Calculated properties

r2SCAN ΔSCF predicts that an O atom (bonded to 1 Si at 1.61 Å and 2 Al at 1.83 to 1.97 Å; bonded to the added Si; 3.8 Å into the amorphous Al2O3 from the electrode's outer plane) at Si on Al's site (3.1 Å into the amorphous Al2O3 from the electrode's outer plane) in a stack of amorphous Al2O3 between W(110) electrodes with 6.2 more O per nm² (remark: atoms' shifts narrowly missed their lab check; one small model of the interface; the stack has a lower, rebuilt form; includes a wider rearrangement of the stack; the oxide's binding energies are probably too high) has a core-level O 1s binding energy (from the Fermi level, calibrated to one measured line) of 532.90 eV. RPBE on rescaled r2SCAN geometries predicts that a freestanding (110) thin film (t = 1.21 nm) of metallic rhodium (space group Fm$\bar{3}$m) (9 atomic layers, with 9.8 N atoms/nm² adsorbed in an ordered layer on the top face) (remark: not checked against measurements) has an adsorption energy per N atom (against ½ N2, negative if bound, without zero-point energy) of 0.32 eV. r2SCAN+rVV10 predicts that the ligand transfer F* + CH3OH → OCH3* + HF, which hands OCH3 to a top Zr atom (originally bonded to 6 F) on β-ZrF4(100) (1.54 nm² cell) (remark: the saddle may be that of another motion) has a Bader charge of the reacting Zr atom at the transition state of 2.82 e, a Bader charge of the reacting F atom at the transition state of -0.76 e, a Bader charge of the reacting H atom at the transition state of 0.76 e and a Bader charge of the reacting O atom at the transition state of -1.15 e. r2SCAN+rVV10 gives a short-circuited TiN(001)/KNbO$_{3}$(001)/TiN(001) heterostructure with KNbO$_{3}$ in the tetragonal P4mm phase (17 cation planes thick, ending in KO, rock-salt TiN strained to fit the film, started as one domain, polarity named as it started) (remark: not checked against measurements; the electrode is strained by up to 6.0%; the film split into two opposed domains, so its polarization and field are only means; carriers spilled into the film in r2SCAN+rVV10, so barriers and fields reflect a pinned band edge, not the interface; rough, as the potential in the film isn't linear) an electric displacement field in the film's middle of 8.6 μC/cm². DFT-PBEsol predicts that Re2 supported on trimethylsilylated α-cristobalite SiO$_{2}$(101) with OSiMe3 and OH surface densities of 2.4 and 2.4 nm⁻², respectively (unreacted with the surface) (remark: the same calculation in r2SCAN+rVV10 missed its lab check; may include a change of the surface itself; an atom lies within the surface; rests on an intact structure that is metastable against reacting with the surface) has an energy of the heaped or upright form less the flat-lying form of -0.60 eV. DFT-PBEsol predicts that Mg4 cluster on Cu(100) (lowest form found, unreacted with the surface) (remark: the same calculation in r2SCAN+rVV10 missed its lab check; the program warned about an electronic state) has an energy to detach one atom as an isolated adatom of 0.14 eV. DD-RSH-CAM gives In at the Pb position in rock-salt lead(II) selenide (space group Fm$\bar{3}$m) (remark: a charge may not be stable; a further charge may be stable; this method missed its lab check) a highest stable charge of 1 e and a lowest stable charge of -1 e. DFT-HSE06 gives the Cl–Zn complex (Cl$_\text{O}$–Zn$_\text{Al}$) in alpha-aluminium oxide (space group R$\bar{3}$c) (in its lowest form at each charge) (remark: not checked against measurements) a lowest principal value of the elastic dipole (positive if it expands the crystal) (charge 0) of 18.2 eV, a middle principal value of the elastic dipole (positive if it expands the crystal) (charge 0) of 25.7 eV and a highest principal value of the elastic dipole (positive if it expands the crystal) (charge 0) of 34.0 eV.